[r2SCAN+rVV10] tetragonal GaGeSbSe4 in I-4m2 (remark: doubtful: it includes the strain energy of another functional's geometry): ΔHf = -0.21 eV atom⁻¹